Simulation summary

compound & space group & system & method & remark & result \\
\hline
SrIr$_4$Ga$_2$Ge$_4$ & I$\bar{4}$2m & (001) surface, slab thickness = 8.9 Å & r2SCAN & - & mean nearest-neighbor separation 2.493 Å; separation of the film's two opposite outermost atomic planes 8.196 Å; closest atom–atom distance 2.357 Å \\
VPd$_7$ & I4/mmm & (100) surface, slab thickness = 3.9 Å & r2SCAN & - & mean nearest-neighbor separation 2.509 Å; separation of the film's two opposite outermost atomic planes 3.243 Å; closest atom–atom distance 2.353 Å \\
hcp Sn & P63/mmc & (0001) surface, 10.7 Å film & r2SCAN & - & mean nearest-neighbor separation 3.222 Å; separation of the film's two opposite outermost atomic planes 8.506 Å; closest atom–atom distance 3.222 Å \\
Pd$_3$AuBi$_6$Sb$_2$ & R$\bar{3}$ & (0001) surface, slab thickness = 7.9 Å & r2SCAN & - & mean nearest-neighbor separation 2.862 Å; separation of the film's two opposite outermost atomic planes 6.230 Å; closest atom–atom distance 2.827 Å \\
KRh$_2$P$_2$ & I4/mmm & (100) surface, slab thickness = 5.8 Å & r2SCAN & - & mean nearest-neighbor separation 2.499 Å; separation of the film's two opposite outermost atomic planes 4.103 Å; closest atom–atom distance 2.230 Å \\
corundum-type V$_2$O$_3$ & - & (11$\bar{2}$0) surface, slab thickness = 7.2 Å & r2SCAN & doubtful & mean nearest-neighbor separation 1.908 Å; separation of the film's two opposite outermost atomic planes 6.603 Å; closest atom–atom distance 1.805 Å \\
Ta4W3 & Cm & (010) surface, 6.4 Å film & r2SCAN & - & mean nearest-neighbor separation 2.613 Å; separation of the film's two opposite outermost atomic planes 4.848 Å; closest atom–atom distance 2.500 Å \\
TaPt & Cmcm & (010) surface, slab thickness = 10.4 Å & r2SCAN & - & mean nearest-neighbor separation 2.721 Å; separation of the film's two opposite outermost atomic planes 8.129 Å; closest atom–atom distance 2.704 Å \\
Sc$_4$SiSe$_3$ & I4/mmm & (100) surface, slab thickness = 5.4 Å & r2SCAN & - & mean nearest-neighbor separation 2.679 Å; separation of the film's two opposite outermost atomic planes 3.125 Å; closest atom–atom distance 2.619 Å \\
UNi$_2$P$_2$ & I4/mmm & (100) surface, slab thickness = 3.7 Å & PBEsol & - & mean nearest-neighbor separation 2.302 Å; separation of the film's two opposite outermost atomic planes 2.833 Å; closest atom–atom distance 2.166 Å \\
LiYbO$_2$ & - & film, in (001) orientation,, thickness ~7 Å, Y replacing the outermost Yb atoms & PBEsol & doubtful & mean nearest-neighbor separation 2.196 Å; thickness d from the bottommost to the topmost atom 5.588 Å; minimum distance d$_{min}$ from a substitution site to any atom in the rest of the slab 2.196 Å \\
Ba2SrCa & P4mm & (110) surface, 6.8 Å film & r2SCAN & - & mean nearest-neighbor separation 3.888 Å; separation of the film's two opposite outermost atomic planes 3.616 Å; closest atom–atom distance 3.776 Å \\
UIrSn & P$\bar{6}$2m & (10$\bar{1}$0) surface, slab thickness = 12.6 Å & PBEsol & - & mean nearest-neighbor separation 2.750 Å; separation of the film's two opposite outermost atomic planes 10.95 Å; closest atom–atom distance 2.672 Å \\
La3RuIn & - & (10-10) film, about 13 Å thick (on the ordered crystal's own axes), with Lu for the outermost La & PBEsol & - & mean nearest-neighbor separation 2.868 Å; thickness d from the bottommost to the topmost atom 10.84 Å; minimum distance d$_{min}$ from a substitution site to any atom in the rest of the slab 2.587 Å \\
ZrTaO4 & P21/c & (001) surface, 7.9 Å film & r2SCAN & - & mean nearest-neighbor separation 1.976 Å; separation of the film's two opposite outermost atomic planes 6.770 Å; closest atom–atom distance 1.857 Å \\
CoGe2 & C2/m & (100) surface, 10.8 Å film & r2SCAN & - & mean nearest-neighbor separation 2.390 Å; separation of the film's two opposite outermost atomic planes 9.046 Å; closest atom–atom distance 2.337 Å \\
Tl$_3$SeF & P2$_1$/m & (010) surface, slab thickness = 6.3 Å & r2SCAN & - & mean nearest-neighbor separation 2.671 Å; separation of the film's two opposite outermost atomic planes 5.484 Å; closest atom–atom distance 2.414 Å \\
LaYAgZn & P4mm & (110) surface, slab thickness = 7.7 Å & r2SCAN & - & mean nearest-neighbor separation 3.053 Å; separation of the film's two opposite outermost atomic planes 5.252 Å; closest atom–atom distance 2.951 Å \\
MgPd6Ga8 & R-3 & (10-11) surface, 11.8 Å film & r2SCAN & - & mean nearest-neighbor separation 2.504 Å; separation of the film's two opposite outermost atomic planes 10.63 Å; closest atom–atom distance 2.481 Å \\
VCr2Mn & F-43m & (110) surface, 10.0 Å film & r2SCAN & doubtful: the run may have ended in a false, metastable or unconverged electronic or spin state & mean nearest-neighbor separation 2.521 Å; separation of the film's two opposite outermost atomic planes 8.908 Å; closest atom–atom distance 2.441 Å \\
In2CoNiSb2 & - & (11-20) film, about 9 Å thick ({110} on the underlying cubic axes), with Cu for the outermost Co & PBEsol & - & mean nearest-neighbor separation 2.607 Å; thickness d from the bottommost to the topmost atom 6.926 Å; minimum distance d$_{min}$ from a substitution site to any atom in the rest of the slab 2.633 Å \\
Sc$_3$GeS$_2$ & P$\bar{3}$m1 & (11$\bar{2}$0) surface, slab thickness = 5.6 Å & r2SCAN & - & mean nearest-neighbor separation 2.586 Å; separation of the film's two opposite outermost atomic planes 4.360 Å; closest atom–atom distance 2.494 Å \\
Co$_5$Si & P4/mmm & (101) surface, slab thickness = 9.9 Å & PBEsol & - & mean nearest-neighbor separation 2.321 Å; separation of the film's two opposite outermost atomic planes 8.939 Å; closest atom–atom distance 2.270 Å \\
TlCdSb & Pnma & (010) surface, 9.9 Å film & r2SCAN & - & mean nearest-neighbor separation 2.964 Å; separation of the film's two opposite outermost atomic planes 7.633 Å; closest atom–atom distance 2.788 Å \\
ScPd$_5$Ag$_2$ & I4/mmm & (100) surface, slab thickness = 9.9 Å & r2SCAN & - & mean nearest-neighbor separation 2.746 Å; separation of the film's two opposite outermost atomic planes 8.174 Å; closest atom–atom distance 2.676 Å \\
TaW$_4$S$_8$Se$_2$ & Cm & nanosheet, 2-layer-thick film & r2SCAN+D3(BJ) & - & mean nearest-neighbor separation 2.423 Å; thickness d from the bottommost to the topmost atom 9.573 Å; average layer spacing d$_{avg}$ 6.197 Å \\
PbFCl-type NdSeF & - & (100) surface, slab thickness = 6.0 Å & PBEsol & - & mean nearest-neighbor separation 2.562 Å; separation of the film's two opposite outermost atomic planes 5.966 Å; closest atom–atom distance 2.280 Å \\
Mg$_4$Zn$_3$ & P6$_3$/m & (0001) surface, slab thickness = 9.2 Å & r2SCAN & - & mean nearest-neighbor separation 2.722 Å; separation of the film's two opposite outermost atomic planes 7.603 Å; closest atom–atom distance 2.625 Å \\
ordered Ta$_{0.5}$Nb$_{0.5}$W$_{0.5}$Mo$_{0.5}$ & - & film, in (110) orientation,, thickness ~9 Å, Ru replacing the outermost Mo atoms & PBEsol & - & mean nearest-neighbor separation 2.666 Å; thickness d from the bottommost to the topmost atom 6.660 Å; minimum distance d$_{min}$ from a substitution site to any atom in the rest of the slab 2.606 Å \\
tetragonal U$_3$Si & - & (101) surface, slab thickness = 7.3 Å & r2SCAN & - & mean nearest-neighbor separation 2.690 Å; separation of the film's two opposite outermost atomic planes 4.985 Å; closest atom–atom distance 2.573 Å \\
TeSe$_5$ & C2 & (100) surface, slab thickness = 15.8 Å & PBEsol & - & mean nearest-neighbor separation 2.450 Å; separation of the film's two opposite outermost atomic planes 14.34 Å; closest atom–atom distance 2.325 Å \\
FeRh$_2$Al$_8$ & - & film, in (001) orientation,, approximately 11 Å thick, indexed in the ordered unit cell, with In on the outermost Al sites & PBEsol & - & mean nearest-neighbor separation 2.502 Å; thickness d from the bottommost to the topmost atom 9.634 Å; minimum distance d$_{min}$ from a substitution site to any atom in the rest of the slab 2.670 Å \\